Computed values

Task: estimate the r2SCAN+rVV10 result for an MFM capacitor at V = 0 (film: Pca21 HfO2 (001), both electrodes: WN (0001) with N termination) (8 cation layers thick, NiAs-type WN strained to match the film, abrupt interfaces, single domain, polarization referenced to cubic fluorite) (remark: this method missed its lab check; the electrode is strained by up to 6.7%; an electrode reconstructed; includes any change in the interface's bonding).
Answer: change in the electron barrier on polarization switching (pointing away from the electrode minus toward it) -2.56 eV, change in the electron barrier on polarization switching (pointing away from the electrode minus toward it, scaled to a thick film) -1.54 eV and effective screening length -0.124 Å

Task: estimate the PBEsol (partly with r2SCAN force constants) + T-matrix and Boltzmann transport result for interstitial Na in cubic BAs (F-43m) (charge +1, no free-carrier scattering) (remark: the same calculation in r2SCAN missed its lab check on dopants that give free carriers).
Answer: lattice thermal conductivity at 300 K (1e17 defects/cm³) 1230 W/(m K), lattice thermal conductivity at 300 K (1e18 defects/cm³) 1050 W/(m K), lattice thermal conductivity at 300 K (1e19 defects/cm³) 511 W/(m K), lattice thermal conductivity at 300 K (1e20 defects/cm³) 171 W/(m K) and lattice thermal conductivity at 300 K (1e21 defects/cm³) 71.5 W/(m K)

Q: What does PBEsol give for MoSi2 (C11b), (321) twin boundary (remark: not checked against measurements)?
A: The grain boundary energy is 1.575 J/m².

Q: What does HSE06 give for an O vacancy with added 2 H near the interface of Si4O5N2 on Si(001) (0.3 Å from interface 1 on the amorphous Si4O5N2 side) (remark: one site in one model; the passivant doesn't stay bonded at the defect)?
A: The net spin moment (charge state +2) is 0.00 μB.

Q: What does ωB97M-V/C-PCM//B3LYP-D4 give for HF-mediated Si–O bond scission in the SiO2 model cluster SiF3-OSiH3 in water (3 additional explicit water molecules, 1 M etchant, associative mechanism) (remark: this method missed its lab check)?
A: The Gibbs energy of the fourth transition state relative to the separated reactants (Si-O breaks and H transfer, 25 °C) is 42.5 kJ/mol and the Gibbs energy of the product complex relative to the separated reactants (25 °C) is 7.7 kJ/mol.

Task: estimate the LAK ΔSCF on r2SCAN geometries result for a Zn atom (neighbours O at 1.80, 1.87 and 2.01 Å; nearest metal In at 2.81 Å; 2.45 Å from the defect) at an O vacancy (charge +2; the missing O was bonded to 3 In and 1 Zn; nearest metals In at 2.1 Å, In at 2.2 Å, Zn at 2.4 Å, In at 2.8 Å and Zn at 3.5 Å) in amorphous In-Ga-Zn oxide (In:Ga:Zn = 1:1:2) (remark: not checked against measurements; a learned potential made the glass; includes a lasting rearrangement of the glass; without the cell's charged background, about 0.2 eV higher per unit of positive charge).
Answer: core-level Zn 2p binding-energy shift (relative to its element's mean in the defect-free film) 0.64 eV

Q: What does RPBE on rescaled rev-vdW-DF2 geometries give for substitutional Sn at a site 4.5 Å below the Pd(111) surface (remark: the same calculation in rev-vdW-DF2 missed its lab check on pure metals)?
A: The substitution energy (Sn taken from solid α-Sn, Pd returned to solid Pd) is -2.15 eV.

Task: estimate the r²SCAN result for Fe migration by the vacancy mechanism in TiN (Fm-3m) (on Ti's site, paired with a vacancy of Ti) (remark: not checked against measurements).
Answer: solute-vacancy binding energy (positive if they attract) -0.02 eV

Task: estimate the harmonic transition-state theory on optB88-vdW//rev-vdW-DF2 result for the reaction CCHC* → CHC* + C* on Rh(211) (remark: the same calculation in rev-vdW-DF2 missed its lab check on barriers).
Answer: log10 of the forward rate constant in s⁻¹ (200 °C) 0.7, log10 of the forward rate constant in s⁻¹ (300 °C) 2.9, log10 of the forward rate constant in s⁻¹ (400 °C) 4.5 and log10 of the backward rate constant in s⁻¹ (300 °C, per site at unit coverages) -4.4

Q: What does PW6B95-D3(BJ)//ωB97X-D3(BJ) give for the gas-phase ligand-exchange reaction HfI4 + SiH2Cl2 → HfClI3 + SiH2ClI (remark: not checked against measurements)?
A: The activation enthalpy at 298 K (from separated reactants, singlet path) is 68.1 kJ/mol.

Task: estimate the RPBE//rev-vdW-DF2 result for MoOBr4* on the Mo/N-terminated β-Mo2N(001) surface (remark: the same calculation in rev-vdW-DF2 missed its lab check).
Answer: adsorption energy (negative if bound) -4.39 eV and formation energy (against Mo(s), HBr(g), H2O(g) and H2(g)) -5.34 eV

Q: What does r²SCAN give for the H(i)–N(O) center in α-quartz silicon dioxide (charge 0, C1 symmetry, local vibrational mode: the 2nd highest of 3, a bend or wag of H across its bond to N) (remark: may lie within the host's longitudinal optical band)?
A: The harmonic wavenumber is 1253 cm-1 and the harmonic wavenumber (¹⁵N in place of ¹⁴N at the defect's N) is 1241 cm-1.

Q: What does HSE06 give for the H(i)–N(O) center in bixbyite indium sesquioxide (Ia-3) (charge +1, spin 1/2, about C1 symmetry, nucleus: O with 4 In at 2.12 to 2.23 Å, 2.89 Å from the atom with the most spin) (remark: this charge is never the stable one)?
A: The isotropic ¹⁷O hyperfine coupling a is -8.38 MHz, the axial ¹⁷O hyperfine coupling b (A∥ = a + 2b) is -7.43 MHz, the net spin on the atom (in its Voronoi cell) is 0.038 electrons, the net s spin on the atom (in its PAW sphere) is 0.001 electrons and the net p spin on the atom (in its PAW sphere) is 0.035 electrons.

Q: What does HSE06 on r2SCAN geometries give for an O atom (bonded to 3 Zn; to 1 Ga and 3 Zn without the defect; 3.35 Å from the defect) at interstitial H (charge +1; as a hydroxyl; nearest metals Ga at 2.3 Å, Zn at 2.4 Å, Ga at 3.3 Å, Zn at 3.3 Å and Zn at 3.4 Å) in amorphous In-Ga-Zn oxide (In:Ga:Zn = 1:3:2) (remark: such values missed their lab check; a learned potential made the glass)?
A: The quadrupole coupling C_Q of ¹⁷O is 4.79 MHz.

Task: estimate the ωB97M-V//ωB97X-D3(BJ) result for the gas-phase ion-pair formation e⁻ + AlH(NHtBu) → Al(NHtBu)⁺ + H⁻ + e⁻ (remark: not checked against measurements).
Answer: thermochemical threshold energy at 0 K 8.72 eV

Q: What does PBE0-D3(BJ) give for the gas-phase reaction AlMe2(OEt) → AlMe2(OH) + C2H4?
A: The magnitude of the transition state's imaginary frequency is 1909 cm-1, the C-H distance in the transition state (breaking bond) is 1.439 Å, the O-C distance in the transition state (breaking bond) is 1.820 Å and the O-H distance in the transition state (forming bond) is 1.220 Å.

Q: What does r2SCAN+rVV10 give for a C atom (in C5O5W; bonded to O and W, and to 2 Co of the surface) of reacted W(CO)6 (split into C5O5W (on Co) and CO (on Co)) on clean Co(0001) surface (coverage 1.19 × 10¹⁴ cm⁻²) (remark: other products may be lower)?
A: The bond length C-O is 1.21 Å, the bond length C-W is 2.11 Å, the shortest bond length C-Co (to the surface) is 1.95 Å, the longest bond length C-Co (to the surface) is 2.38 Å and the height above the adsorbate-free surface's top heavy atom is 1.7 Å.

Q: What does PBEsol ΔSCF on r2SCAN+rVV10 geometries give for a surface O atom (bonded to H and 2 Zn; donating an H bond to F; 0.2 Å above the adsorbate-free surface's top heavy atom) beside reacted HF (split into F (on Zn) and H (on O)) on hydroxylated wurtzite ZnO(0001) (5.6 bridging OH/nm²) (coverage 0.92 × 10¹⁴ cm⁻²) (remark: its lab check passed, but had no case like this; the slab has an unscreened polarization field; the slab's own field lowers the top's lines by roughly 0.2 eV against the substrate's; other products may be lower)?
A: The core-level O 1s binding energy (from the vacuum level of the adsorbate-free surface, calibrated to one measured line) is 533.71 eV and the core-level O 1s binding-energy shift (relative to the substrate's own line) is 0.19 eV.

Task: estimate the optB88-vdW//rev-vdW-DF2 result for CH2C(ads) → CHC(ads) + H(ads) on the Ir(211) surface (remark: not checked against measurements).
Answer: reaction energy (each species adsorbed separately) -0.48 eV

Q: What does PBEsol give for polar orthorhombic (Pca21) HfO2 with Mg on 3.12% of the cation sites and compensating vacancies on 1.56% of the O sites (clamped to the polar phase's (001) plane at +1% biaxial strain, in its own lowest orientation, one quasi-random Hf31MgO63 cell) (remark: not checked against measurements)?
A: The shortest edge of the pseudocubic cell is 4.993 Å, the middle edge of the pseudocubic cell is 5.066 Å and the longest edge of the pseudocubic cell is 5.273 Å.

Q: What does ωB97M-V//ωB97X-D3(BJ) give for the gas-phase dissociative ionization e⁻ + Hdmap → (CH3)2NCH2CHCH3 + OH⁺ + 2 e⁻ (parent molecule: 1-dimethylamino-2-propanol)?
A: The thermochemical threshold energy at 0 K is 17.09 eV.

Task: estimate the r2SCAN with HSE06 band edges + a polaron self-interaction correction result for Sb(Pb) in tetragonal lead titanium oxide (remark: a charge may not be stable; the host's gap is unsure; this method missed its lab check).
Answer: transition level above valence band (+1/0) 2.89 eV and transition level below conduction band (+1/0) 0.17 eV

Task: estimate the ωB97X-D3(BJ) result for the gas-phase ligand-exchange reaction NbBr5 + SiH2Cl2 → NbBr4Cl + SiH2BrCl.
Answer: activation entropy at 298 K and 1 bar (from separated reactants, singlet path) -178.3 J/(mol K) and zero-point contribution to the activation enthalpy (from separated reactants, singlet path) 2.9 kJ/mol

Q: What does HSE06 (relaxed in HSE06) give for an interstitial O2 molecule in amorphous In-Zn oxide (In:Zn = 5:1) (at a site beside a void where it rests at charge 0 as a triplet O2 molecule, with O bonded to In at 2.64 Å, and O bonded to In at 2.47 Å, Fermi level at the conduction band minimum, against O2 gas) (remark: a learned potential made the glass; not checked against measurements, and a related check on crystals missed; without dispersion; one site in one model)?
A: The formation energy (charge 0) is 0.92 eV and the formation energy (charge -1) is 0.25 eV.